Calculated properties

[DFT-r2SCAN] Si₄CGe₃ in Pmm2, P-on-Si substitution (P_Si) (site 8 of 8), 12.5% P substitution: density of states within about 0.4 eV of the Fermi level = 0.097 states/eV per atom
[DFT-r2SCAN] karelianite (V₂O₃), (112̄0) slab, 7.2-Å-thick slab (remark: doubtful): work function = 4.32 eV; vs experiment: V2O3 (R-3c): work function = 4.9 eV (average for clean surface)
[DFT-HSE06] CuInS2, (010) film, about 8 Å thick (on the ordered crystal's own axes), with O for the outermost S: electron affinity = 3.97 eV
[DFT-r2SCAN] UAsSb in P4/nmm, neutral Sb-on-As antisite, 24-atom cell (remark: doubtful): net spin moment of the cell = 0.635 μB
[DFT-r2SCAN] Ru₂SrBGe₂ in P4/mmm: lattice constant a = 4.179 Å, lattice constant c = 5.679 Å
[DFT-HSE06] CaNbRh2, (110) film, about 9 Å thick (on the ordered crystal's own axes), with Li for the outermost Ca: density of states within about 0.2 eV of the Fermi level = 0.695 states/eV per atom
[DFT-HSE06] CsPbTlCl6 in P312, (11-20) surface, 3.6 Å film: surface energy = 0.09 J/m²
[DFT-PBEsol] ordered Ba₀.₅Sr₀.₅F in R3̄m: elastic constant C13 = 23.96 GPa, elastic constant C33 = 64.11 GPa, elastic constant C44 = 16.86 GPa, Poisson's ratio (Hill average) = 0.312, longitudinal speed of sound in a polycrystal = 3.852 km/s, transverse speed of sound in a polycrystal = 2.015 km/s
[DFT-PBEsol] AuGeP₂ in I4̄2d: elastic constant C33 = 111.4 GPa, elastic constant C44 = 20.23 GPa, Poisson's ratio (Hill average) = 0.413
[PET-MAD-S 1.6 (machine-learned potential)] Au2Ag3In2 in C2/m: bulk modulus = 78 GPa
[DFT-r2SCAN] KBH4 in P42/nmc, (100) surface, 9.3 Å film: surface energy = 0.25 J/m²
[DFT-r2SCAN] MnB₄ in Pnnm, (010) slab, 10.7-Å-thick slab (remark: doubtful): work function = 5.84 eV
[r2SCAN+SOC] ZnIr₅W₄ in P4/mmm, (101) slab, 11.0-Å-thick slab: density of states within about 0.2 eV of the Fermi level = 0.724 states/eV per atom
[DFT-HSE06] ZnCu₂Au in I4̄m2, (100) slab, 5.6-Å-thick slab (remark: doubtful: it includes the strain energy of another functional's geometry): surface energy = 1.21 J/m²
[DFT-PBEsol] La3Zn2Al in P4/mmm, (110) surface, 13.0 Å film: surface energy = 0.91 J/m²
[HISS] NiPdK₂H₆ in P3̄m1: density of states within about 0.4 eV of the Fermi level = 0.012 states/eV per atom